Calculated properties

r²SCAN gives RhCu₁₁ (space group #12) a nearest-neighbour spacing d(Cu–Cu) of 2.50 Å and a minimum Rh–Cu interatomic distance of 2.55 Å.
r²SCAN gives Hf₂TaCo₂ (space group #71) (remark: metallic, and in good metals electrons carry most of the heat) a ratio of bulk modulus to shear modulus of 3.55, a longitudinal speed of sound of 4.27 km/s, a transverse acoustic velocity of 1.93 km/s, an average sound velocity of 2.18 km/s, a Debye temperature TD of 255 K and a theoretical minimum κL of 0.70 W m⁻¹ K⁻¹.